Computed values

1. Ge1 V8 in I4/mmm: HSE06 hybrid DFT density of states within about 0.2 eV of the Fermi level 0.847 states/eV per atom
2. Ge2 Ir1 Mn2 Sc3 Sn1 in Amm2, uniaxial strain ∥ [010]: +4.5%: r2SCAN meta-GGA density of states within about 0.2 eV of the Fermi level 0.416 states/eV per atom, spin polarisation near the Fermi level -2.81 %, largest spin moment on one atom 3.621 μB
3. C1 Ge1 Si1 in Ima2, at p = 1.5 GPa: r2SCAN meta-GGA density of states within about 0.2 eV of the Fermi level 0.361 states/eV per atom
4. YHf2Al4 in I4/mmm: DFT-LDA density of states within about 0.2 eV of the Fermi level 0.819 states/eV per atom